GGA-PBEsol predicts that trigonal ZrNbCAs [P-3m1, #164] has a bulk elastic modulus of 198 GPa.
GGA-PBEsol predicts that monoclinic ZrTa2WC4 [C2/m, #12] has a bulk elastic modulus of 325 GPa.
GGA-PBEsol gives Mn3Fe2Co3 [Pmm2] (remark: doubtful) a bulk elastic modulus of 273 GPa.
PET-OMat-S (machine-learned potential) gives cubic PdAgZnIn [F-43m, #216] a bulk elastic modulus of 98 GPa.
SevenNet-0 (machine-learned potential) gives Be2In4SiGeN8 [Amm2] a bulk elastic modulus of 149 GPa.
GGA-PBEsol predicts that orthorhombic Ag3InSn2 [Cmcm, #63] has a bulk elastic modulus of 67 GPa.
PET-OMat-S (machine-learned potential) gives PtCdAg3 [Cm] a bulk elastic modulus of 104 GPa.
PET-OMat-S (machine-learned potential) predicts that tetragonal Fe2NiGa [P4/mmm, #123] has a bulk elastic modulus of 143 GPa.
HSEsol predicts that monoclinic Nb2WSi3Ge3 [C2, #5] has a bulk elastic modulus of 200 GPa.
GGA-PBEsol gives Na2HgSnSe4 [I-4] a bulk elastic modulus of 24 GPa.
MACE-MPA-0 (machine-learned potential) gives monoclinic FeCo6Pd2 [C2/m, #12] a bulk elastic modulus of 174 GPa.
r²SCAN predicts that orthorhombic LaCuIn3 [Fmm2, #42] has a bulk elastic modulus of 69 GPa.